MoO₉W₂ (space group Cmmm), under uniaxial strain of +1.5% in the [001] direction by PBE0 -> calculated VBM–CBM gap 1.93 eV
GaN₃Sc₂ (space group I4/mmm), under uniaxial strain of -2.4% in the [001] direction by AM05 -> calculated VBM–CBM gap 0.33 eV
ordered Hf₀.₂₅Zr₀.₇₅C (space group C2/m), +3% biaxial strain parallel to (010), zero out-of-plane strain by DFT-PBEsol -> calculated VBM–CBM gap 0.00 eV
Ni3Pb2S2 (space group R-3m), -1.5% biaxial strain in the (0001) plane by DFT (LDA) -> calculated VBM–CBM gap 0.00 eV